We ran DFT-r2SCAN on Sr2Ag4SbAs3 [P-4m2] and found that its arsenic 4s occupation number per atom is 1.8, its arsenic 4s band centre (filled states only, Fermi level at zero) is -10.87 eV, its arsenic 4p occupation number per atom is 4.3 and its arsenic 4p band centre (filled states only, Fermi level at zero) is -2.82 eV.
When Y2RhZn [P21/m] is calculated with DFT-r2SCAN, the R(450 nm) is 48 %, the R(550 nm) is 48 %, the R(633 nm) is 55 % and the R(650 nm) is 56 %.